Task: estimate the rMS-RPBEl result for TaVSi4 [Cm] (remark: doubtful: it includes the strain energy of another functional's geometry).
Answer: formation energy 0.0 eV per atom

Q: What does r2SCAN give for MnBeGeSiAs₄ [I4̄]?
A: The formation energy is -0.2 eV per atom.